{"compound": "BaCaTi2O6", "space_group": "Pm", "system": "at 4 GPa", "method": "GGA-PBEsol", "hole mass (harmonic mean over directions) [m_e]": 1.162}
{"compound": "cubic MnMg2In", "space_group": "Fm-3m, cubic", "method": "r²SCAN", "density of states within about 0.2 eV of the Fermi level [states/eV per atom]": 0.485, "mean Fermi velocity [10⁵ m/s]": 7.781, "spin polarisation near the Fermi level [%]": -30.26, "shear modulus (Hill average) [GPa]": 17.50, "Young's modulus (Hill average) [GPa]": 46.95, "elastic constant C11 [GPa]": 54.50}